When the oxidation of the Si-Si bond in the silicon cluster model Si(OH)₃-SiH(SiH₃)₂ by H₂O₂ in aqueous solution (3 further explicit waters, etchant at 1 mol/L, multistep oxidation) is calculated with ωB97M-V/SMD//B3LYP-D4 (remark: this method missed its lab check; the change with temperature is unreliable), the ΔG‡(80 °C, largest rise from reactants or any earlier minimum) is 115.0 kJ/mol and the log₁₀(k_TST/s⁻¹) per bond (80 °C, [etchant] = 1 M) is -4.1.
We ran ωB97M-V/SMD//B3LYP-D4 on Ge–Si oxidation by H₂SO₅(aq) in SiGe modeled as the GeH(OH)₂-SiH₃ cluster (3 further explicit waters, etchant at 1 mol/L, its parts already together, multistep oxidation) (remark: this method missed its lab check; the change with temperature is unreliable; ωB97M-V's barriers for Ge and SiGe are far above those from measured etch rates) and found that its ΔG‡(80 °C, largest rise from reactants or any earlier minimum) is 88.6 kJ/mol, its base-10 logarithm of the per-bond Eyring rate in s⁻¹ at 80 °C and a pre-associated etchant concentration of 1 mol L⁻¹ is -0.2, its ΔG‡(130 °C, largest rise from reactants or any earlier minimum) is 98.7 kJ/mol and its base-10 logarithm of the per-bond Eyring rate in s⁻¹ at 130 °C and a pre-associated etchant concentration of 1 mol L⁻¹ is 0.1.
We ran ωB97M-V/SMD//B3LYP-D4 on the wet-etch step in which HF and H₃O⁺ in water jointly break the Ge-Si bond of the SiGe cluster model GeH₃-SiH₃ (3 further explicit waters, etchant at 1 mol/L, its parts already together, direct path with no adduct) (remark: this method missed its lab check; the change with temperature is unreliable; ωB97M-V's barriers for Ge and SiGe are far above those from measured etch rates) and found that its ΔG‡(80 °C, largest rise from reactants or any earlier minimum) is 199.6 kJ/mol and its base-10 logarithm of the per-bond Eyring rate in s⁻¹ at 80 °C and a pre-associated etchant concentration of 1 mol L⁻¹ is -16.7.
When the aqueous cleavage of the Ti-N bond of Ti(OH)3-NH2 (a cluster model of the oxidised surface of a nitride of Ti) by H3PO4 (3 further explicit waters, etchant at 1 mol/L, a path on which the metal first binds the new group) is calculated with ωB97M-V/SMD//B3LYP-D4 (remark: this method missed its lab check; the change with temperature is unreliable; the metal has fewer neighbors than in many solids, so may react far more easily than its film; the metal may hold too few waters; ωB97M-V's barriers on metals are below measured ones), the ΔG‡(80 °C, largest rise from reactants or any earlier minimum) is 43.2 kJ/mol, the log₁₀(k_TST/s⁻¹) per bond (80 °C, [etchant] = 1 M) is 6.5, the ΔG‡(160 °C, largest rise from reactants or any earlier minimum) is 42.4 kJ/mol and the log₁₀(k_TST/s⁻¹) per bond (160 °C, [etchant] = 1 M) is 7.8.
We ran ωB97M-V/SMD//B3LYP-D4 on NH₃-assisted hydrolysis of the Ge–Ge bond in the germanium cluster model Ge(GeH₃)₂(OH)-GeH₃ in aqueous solution (3 further explicit waters, etchant at 1 mol/L, associative path) (remark: this method missed its lab check; the change with temperature is unreliable; ωB97M-V's barriers for Ge and SiGe are far above those from measured etch rates) and found that its ΔG‡(80 °C, largest rise from reactants or any earlier minimum) is 129.4 kJ/mol and its log₁₀(k_TST/s⁻¹) per bond (80 °C, [etchant] = 1 M) is -6.3.
When the aqueous cleavage of the Si-O bond of Si(OH)3-OH by F⁻ (6 further explicit waters, etchant at 1 mol/L, associative path) is calculated with ωB97M-V/SMD//B3LYP-D4 (remark: this method missed its lab check; the change with temperature is unreliable), the ΔG‡(80 °C, largest rise from reactants or any earlier minimum) is 75.7 kJ/mol and the log₁₀(k_TST/s⁻¹) per bond (80 °C, [etchant] = 1 M) is 1.7.
When aqueous-phase rupture of the Sn–O linkage in Sn(OH)₃-OSn(OH)₃, a cluster mimicking SnO₂, by HF₂⁻ in the presence of NH₄⁺ (3 further explicit waters, etchant at 1 mol/L, its parts already together, a path on which the metal first binds the new group) is calculated with ωB97M-V/SMD//B3LYP-D4 (remark: this method missed its lab check; the change with temperature is unreliable; the metal has fewer neighbors than in many solids, so may react far more easily than its film; the metal may hold too few waters; ωB97M-V's barriers on metals are below measured ones; forms with a further bridge, which can be much lower, were left out), the ΔG‡(80 °C, largest rise from reactants or any earlier minimum) is 49.2 kJ/mol and the base-10 logarithm of the per-bond Eyring rate in s⁻¹ at 80 °C and a pre-associated etchant concentration of 1 mol L⁻¹ is 5.6.
When the OH⁻-induced splitting of the Ti–O bond in a water-solvated titanium silicate cluster (Ti(OH)₃-OSi(OH)₃) (3 further explicit waters, etchant at 1 mol/L, hydrolysis) is calculated with ωB97M-V/SMD//B3LYP-D4 (remark: this method missed its lab check; the change with temperature is unreliable; the vibrations don't confirm a saddle; the metal has fewer neighbors than in many solids, so may react far more easily than its film; the metal may hold too few waters; ωB97M-V's barriers on metals are below measured ones; forms with a further bridge, which can be much lower, were left out), the ΔG‡(80 °C, largest rise from reactants or any earlier minimum) is 34.4 kJ/mol and the log₁₀(k_TST/s⁻¹) per bond (80 °C, [etchant] = 1 M) is 7.8.
When the aqueous cleavage of the Si-O bond of Si(CF₃)(OH)₂-OSiH₃ (a cluster model of a low-k film or a silane's monolayer) by acid hydrolysis with H₃O⁺ (3 further explicit waters, etchant at 1 mol/L, associative path) is calculated with ωB97M-V/SMD//B3LYP-D4 (remark: this method missed its lab check; the change with temperature is unreliable; probably too high, as the hydronium must stay beside the bond), the ΔG‡(80 °C, largest rise from reactants or any earlier minimum) is 94.0 kJ/mol, the log₁₀(k_TST/s⁻¹) per bond (80 °C, [etchant] = 1 M) is -1.0, the ΔG‡(160 °C, largest rise from reactants or any earlier minimum) is 110.5 kJ/mol and the log₁₀(k_TST/s⁻¹) per bond (160 °C, [etchant] = 1 M) is -0.4.
We ran ωB97M-V/SMD//B3LYP-D4 on the aqueous cleavage of the Si-O bond of Si(CH2NH2)(OH)2-OSiH3 (a cluster model of a low-k film or a silane's monolayer) by HF with H3O⁺ (3 further explicit waters, etchant at 1 mol/L, its parts already together, associative path) (remark: this method missed its lab check; the change with temperature is unreliable) and found that its ΔG‡(80 °C, largest rise from reactants or any earlier minimum) is 28.2 kJ/mol and its base-10 logarithm of the per-bond Eyring rate in s⁻¹ at 80 °C and a pre-associated etchant concentration of 1 mol L⁻¹ is 8.7.
When the Si-H bond of Si(SiH₃)₂(OH)-H, a cluster model of Si, cleaved in water by HF₂⁻ with NH₄⁺ (3 further explicit waters, etchant at 1 mol/L, its parts already together, associative path) is calculated with ωB97M-V/SMD//B3LYP-D4 (remark: this method missed its lab check; the change with temperature is unreliable), the ΔG‡(80 °C, largest rise from reactants or any earlier minimum) is 83.4 kJ/mol and the base-10 logarithm of the per-bond Eyring rate in s⁻¹ at 80 °C and a pre-associated etchant concentration of 1 mol L⁻¹ is 0.5.
When the cleavage of the Al–Sb bond by aqueous OH⁻ in the AlCl₂(H₂O)-SbH₂ cluster model of AlSb (3 further explicit waters, etchant at 1 mol/L, hydrolysis) is calculated with ωB97M-V/SMD//B3LYP-D4 (remark: this method missed its lab check; the change with temperature is unreliable; the metal has fewer neighbors than in many solids, so may react far more easily than its film; the metal may hold too few waters; ωB97M-V's barriers on metals are below measured ones), the ΔG‡(80 °C, largest rise from reactants or any earlier minimum) is 21.5 kJ/mol and the log₁₀(k_TST/s⁻¹) per bond (80 °C, [etchant] = 1 M) is 9.7.
We ran ωB97M-V/SMD//B3LYP-D4 on the reaction in which the F⁻ anion, accompanied by the NH₄⁺ cation, splits the Si–C bond of Si(OH)F₂–CH₃ (a cluster model of a low-dielectric-constant organosilicate) in water (3 further explicit waters, etchant at 1 mol/L, its parts already together, associative path) (remark: this method missed its lab check; the change with temperature is unreliable) and found that its ΔG‡(80 °C, largest rise from reactants or any earlier minimum) is 160.9 kJ/mol and its base-10 logarithm of the per-bond Eyring rate in s⁻¹ at 80 °C and a pre-associated etchant concentration of 1 mol L⁻¹ is -10.9.
When the cleavage of the In–P bond by aqueous OH⁻ in the In(OH)₂(H₂O)-PH₂ cluster model of InP (6 further explicit waters, etchant at 1 mol/L, hydrolysis) is calculated with ωB97M-V/SMD//B3LYP-D4 (remark: this method missed its lab check; the change with temperature is unreliable; the metal has fewer neighbors than in many solids, so may react far more easily than its film; the metal may hold too few waters; ωB97M-V's barriers on metals are below measured ones), the ΔG‡(80 °C, largest rise from reactants or any earlier minimum) is 98.0 kJ/mol and the log₁₀(k_TST/s⁻¹) per bond (80 °C, [etchant] = 1 M) is -1.6.
When the aqueous cleavage of the Ti-N bond of TiF3-NH2 (a cluster model of the oxidised surface of a nitride of Ti) by HF2⁻ (3 further explicit waters, etchant at 1 mol/L, a path on which the metal first binds the new group) is calculated with ωB97M-V/SMD//B3LYP-D4 (remark: this method missed its lab check; the change with temperature is unreliable; another path, with a much lower barrier, may be taken instead; the metal has fewer neighbors than in many solids, so may react far more easily than its film; the metal may hold too few waters; ωB97M-V's barriers on metals are below measured ones), the ΔG‡(80 °C, largest rise from reactants or any earlier minimum) is 45.5 kJ/mol and the log₁₀(k_TST/s⁻¹) per bond (80 °C, [etchant] = 1 M) is 6.1.